1. α-As<sub>2</sub>Se<sub>3</sub>, interstitial Pt atom: r²SCAN+rVV10 platinum Bader net charge at a total defect charge of +2 0.08 e, platinum Bader net charge at a total defect charge of 0 -0.21 e, platinum Bader net charge at a total defect charge of -2 -0.27 e